Simulation summary

According to DFT-HSE06, Ti₂Mo₃Si₃ (0 1 0) [Ibam] (9.7 Å thick layer) has a calculated bandgap energy of 0.0 eV.